Simulation summary

- bare Ru(0001) slab, reaction [C4H7O]* + Ru(PhEt)(Et-chd) → [C4H7O]Ru(PhEt)* + Et-chd (Ru(PhEt)(Et-chd) = (1-ethyl-1,4-cyclohexadiene)(ethylbenzene)ruthenium) at a full inhibitor layer of butanal (bound by butanal → C4H7O* + ½ H2; 3.8 per nm²), less one molecule per cell,, 1.57 nm² supercell: rev-vdW-DF2//r2SCAN+rVV10 (remark: not checked against measurements; from a constrained structure, not a true saddle) apparent activation energy relative to the separated reactants 1.06 eV, ΔE‡ (from the adsorbed state) 1.83 eV
- amorphous SiO2 with 4.1 OH per nm², reaction O-H* + AlCl3 → O-AlCl2* + HCl, 1.45 nm² cell: r2SCAN+rVV10 (remark: this method missed its lab check on barriers; one patch of a glass that a learned potential made; the slab has a lower form) apparent activation energy relative to the separated reactants -1.20 eV
- bare W(110), reaction MoCl5 → MoCl4* + Cl* at a full inhibitor layer of 3-hexyne (bound by hexyne → C6H9* + ½ H2; 3.4 per nm²), 1.48 nm² cell: r2SCAN+rVV10 (remark: not checked against measurements; the inhibitors move aside, over an unknown barrier; the top may be a constrained point on the way into the layer) apparent activation energy relative to the separated reactants -0.01 eV, ΔETS, inhibited minus uninhibited surface, each at its best site 6.75 eV
- amorphous Si3N4 with surface densities of 4.3 NH2 and 4.3 NH per nm², reaction N-H* + Ru(EtCp)2 → N-Ru(EtCp)* + EtCpH (Ru(EtCp)2 = bis(ethylcyclopentadienyl)ruthenium) at a full inhibitor layer of 1,2,4-triazole (bound by triazole + NH2* → C2H2N3* + NH3; 3.4 per nm²), 1.16 nm² supercell: r2SCAN+rVV10 (remark: not checked against measurements; its edge-sharing tetrahedra may be unusually reactive; one patch of a glass that a learned potential made; the slab has a lower form) apparent activation energy relative to the separated reactants 2.36 eV, ΔE‡ (from the adsorbed state) 3.24 eV, ΔETS, inhibited minus uninhibited surface, each at its best site 0.74 eV, reaction energy before product desorption, relative to the separated reactants 1.14 eV, E(separated products) − E(separated reactants) 2.08 eV
- amorphous Al2O3 with 7.2 OH per nm², reaction O-H* + GaMe3 → O-GaMe2* + CH4 (GaMe3 = trimethylgallium), 1.11 nm² cell: ωB97M-V//r2SCAN+rVV10 (remark: r2SCAN+rVV10 missed its lab check on barriers; one patch of a glass that a learned potential made; the slab has a lower form) apparent activation energy relative to the separated reactants -0.73 eV